Q: What does transition-state theory on HSE06-D3(BJ)//r²SCAN+rVV10 give for the reaction O-H* + Hf(MeCp)2Me(OMe) → O-Hf(MeCp)2Me* + MeOH (Hf(MeCp)2Me(OMe) = methoxo(methyl)bis(methylcyclopentadienyl)hafnium) at a full inhibitor layer of acetic acid (bound by AcOH + OH* → C2H3O2* + H2O; 6.7 per nm²), less one molecule per cell, on amorphous HfO2 with 6.7 OH per nm² (1.19 nm² cell, gas at 10 Pa) (remark: not checked against measurements; a surface atom is drawn up, over an unknown barrier; an unconfirmed saddle; one patch of a glass that a learned potential made; other bonds change too; with estimated vibrations)?
A: The log10 of the net rate per site in s⁻¹ at 150 °C, ignoring competing reactions is -13.9, the log10 of the net rate per site in s⁻¹ at 250 °C, ignoring competing reactions is -12.0 and the log10 of the net rate per site in s⁻¹ at 350 °C, ignoring competing reactions is -10.7.

Q: What does ωB97M-V/SMD//B3LYP-D4 give for Si-N bond breaking by H2O in the water-solvated Si(CH3)(NH2)2-NHSiH3 cluster model of SiCN (associative mechanism, in pure water, 3 extra water molecules treated explicitly) (remark: this method missed its lab check; the change with temperature is unreliable; ωB97M-V's Si-N barriers are far below those from measured etch rates)?
A: The activation free energy at 80 °C (largest rise from the reactants or any earlier minimum) is 85.9 kJ mol⁻¹, the log10 of the reaction rate per bond in 1/s from the Eyring equation for pure water at 80 °C is 0.2, the activation free energy at 160 °C (largest rise from the reactants or any earlier minimum) is 99.7 kJ mol⁻¹ and the log10 of the reaction rate per bond in 1/s from the Eyring equation for pure water at 160 °C is 0.9.

Task: estimate the r²SCAN+rVV10 result for layered hexagonal (held flat) ZnO with Mg on 16.7% of the cation sites (stress-free, one quasi-random Zn40Mg8O48 cell).
Answer: effective coordination number of zinc 4.5, average bond length lav of Zn 2.030 Å, effective coordination number of magnesium 4.7, average bond length lav of Mg 2.027 Å, effective coordination number of oxygen 4.6 and average bond length lav of O 2.029 Å

Task: estimate the DFT-r2SCAN result for tetragonal (P42/nmc) ZrO2 with Nd on 6.25% of the cation sites and compensating vacancies on 1.56% of the O sites (stress-free, one quasi-random Zr30Nd2O63 cell) (remark: not checked against measurements; the cell is held, and may deform if free).
Answer: mean optical dielectric constant 5.02

Q: What does HSE06-D3//r²SCAN+rVV10 give for Cl2 at the mono-H-terminated Si(111) surface, one H per topmost Si (intact molecule, surface coverage 0.87 nm^-2) (remark: not checked against measurements; at best metastable, as a reacted form is lower in r2SCAN+rVV10)?
A: The E_ads (negative for stable adsorption) is -0.24 eV.

Task: estimate the ωB97X-D3(BJ) result for the reactant complex of the gas-phase oxidative addition NbCp(CO)3 + NH3 → NbH(NH2)Cp(CO)3 (spin multiplicity 1).
Answer: ΔS with respect to the free reactants at 298 K and 1 bar -146.8 J/(mol K) and Hirshfeld charge of the first reactant fragment -0.23 e

Q: What does r²SCAN+rVV10//rev-vdW-DF2 give for the reaction Co(CO)3(NO)(g) + 2 SiH4(g) → CoSi2(s) + 3 CO(g) + 3/2 H2(g) + NH3(g) + H2O(g) (remark: this method missed its lab check, putting depositions too far uphill)?
A: The ΔE_rxn (electronic) is -2.47 eV, the reaction Gibbs energy at 200 °C with all gaseous species at partial pressures of 1 bar is -4.36 eV, the reaction Gibbs energy at 300 °C with all gaseous species at partial pressures of 1 bar is -4.78 eV and the reaction Gibbs energy at 400 °C with all gaseous species at partial pressures of 1 bar is -5.21 eV.

Task: estimate the r²SCAN-D4//ωB97X-D3(BJ) result for the gas-phase dissociation SiMe3(tBu) → SiMe2(tBu) + CH3 (remark: not checked against measurements).
Answer: dissociation energy at 0 K 3.61 eV